DFT results

| Crystal | Case | Method | Result |
|---|---|---|---|
| gas-phase abstraction Al(CH3CH(CH3)O)(CH3)2 + CF3 → Al(CH3CH(CH3)O)(CH2)(CH3) + CHF3 | - | ωB97X-D3(BJ) | reacting C-H bond length in reactant 1 1.10 Å; BO_Mayer(C–H) of the reacting bond in reactant 1 0.93; Hirshfeld stockholder charge of the first reactant's aluminum atom 0.61 e; Hirshfeld atomic charge of the carbon at the reaction centre in the first reactant -0.31 e |
| the reactant complex of the gas-phase oxidative addition Rh(C2H4)(acac) + CH4 → RhH(C2H4)(acac)(CH3) | singlet; acac: acetylacetonate | ωB97X-D3(BJ) | distance between the C and H atoms whose bond is broken in the reaction 1.13 Å; C–H Mayer BO (bond cleaved in the reaction) 0.83; rhodium–carbon distance for the bond that the reaction forms 2.41 Å; Rh-C Mayer bond order (bond formed by the reaction) 0.26; rhodium–hydrogen distance for the bond that the reaction forms 1.87 Å; Rh-H Mayer bond order (bond formed by the reaction) 0.20 |
| reactant complex of the gas-phase abstraction Cu(P(CH3)3)(acac) + Cl → Cu(CH3C(O)CHC(CH2)O)(P(CH3)3) + HCl | doublet; acac: acetylacetonate | ωB97X-D3(BJ) | distance between the C and H atoms whose bond is broken in the reaction 1.10 Å; C–H Mayer BO (bond cleaved in the reaction) 0.95; chlorine–hydrogen distance for the bond that the reaction forms 5.12 Å; Cl-H Mayer bond order (bond formed by the reaction) 0.00 |
| gas-phase abstraction Co(Me-amd)2 + CH3 → Co(CH3NC(CH2)NCH3)(Me-amd) + CH4 | Me-amd: N,N'-dimethylacetamidinate | ωB97X-D3(BJ) | reacting C-H bond length in reactant 1 1.10 Å; BO_Mayer(C–H) of the reacting bond in reactant 1 0.94; Hirshfeld stockholder charge of the first reactant's cobalt atom 0.37 e; Hirshfeld atomic charge of the carbon at the reaction centre in the first reactant -0.11 e |
| transition state of the gas-phase abstraction Rh(C2H4)2(acac) + F → Rh(CH3C(O)CHC(CH2)O)(C2H4)2 + HF | doublet path; acac: acetylacetonate | ωB97X-D3(BJ) | C-H distance (breaking bond) 1.46 Å; MBO(C–H) for the breaking bond 0.44; forming F–H bond length 1.16 Å; F–H Mayer bond order (forming bond) 0.45 |
| transition state of the gas-phase abstraction Al(CH3CH(CH3)O)(CH3)2 + NH2 → Al(CH3CH(CH2)O)(CH3)2 + NH3 | on the S = 1/2 spin surface | ωB97X-D3(BJ) | C-H distance (breaking bond) 1.23 Å; MBO(C–H) for the breaking bond 0.66; forming N–H bond length 1.41 Å; N–H Mayer bond order (forming bond) 0.38 |
| the reactant complex of the gas-phase abstraction Ru(C6H6)(chd) + Br → Ru(cyclo[CH2CHCHCHCHCH])(C6H6) + HBr | doublet; chd: 1,3-cyclohexadiene | ωB97X-D3(BJ) | distance between the C and H atoms whose bond is broken in the reaction 1.10 Å; C–H Mayer BO (bond cleaved in the reaction) 0.93; bromine–hydrogen distance for the bond that the reaction forms 3.29 Å; Br-H Mayer bond order (bond formed by the reaction) 0.00 |
| gas-phase abstraction Cu(iPr-amd) + O → Cu(CH3CH(CH3)NC(CH2)NCH(CH3)CH3) + OH | iPr-amd: N,N'-diisopropylacetamidinate | ωB97X-D3(BJ) | reacting C-H bond length in reactant 1 1.10 Å; BO_Mayer(C–H) of the reacting bond in reactant 1 0.94; Hirshfeld stockholder charge of the first reactant's copper atom 0.36 e; Hirshfeld atomic charge of the carbon at the reaction centre in the first reactant -0.11 e |
| gas-phase abstraction Ir(Me-amd)(CO)2 + NH2 → Ir(CH3NC(CH3)NCH2)(CO)2 + NH3 | Me-amd: N,N'-dimethylacetamidinate | ωB97X-D3(BJ) | reacting C-H bond length in reactant 1 1.10 Å; BO_Mayer(C–H) of the reacting bond in reactant 1 0.95; Hirshfeld stockholder charge of the first reactant's iridium atom 0.06 e; Hirshfeld atomic charge of the carbon at the reaction centre in the first reactant -0.07 e |
| reactant complex of the gas-phase abstraction Al(CH3CH(CH3)O)(CH3)2 + H → Al(CH3CH(CH3)O)(CH2)(CH3) + H2 | total electron spin 1/2 | ωB97X-D3(BJ) | distance between the C and H atoms whose bond is broken in the reaction 1.09 Å; C–H Mayer BO (bond cleaved in the reaction) 0.95; hydrogen–hydrogen distance for the bond formed by the reaction 2.98 Å; MBO(H–H) for the bond made in the reaction 0.00 |
| reactant complex of the gas-phase abstraction Rh(EtCp)(chd) + OH → Rh(cyclo[CH2CHCHCHCHCH])(EtCp) + H2O | doublet; chd: 1,3-cyclohexadiene | ωB97X-D3(BJ) | distance between the C and H atoms whose bond is broken in the reaction 1.10 Å; C–H Mayer BO (bond cleaved in the reaction) 0.92; oxygen–hydrogen distance for the bond that the reaction forms 2.33 Å; O-H Mayer bond order (bond formed by the reaction) 0.00 |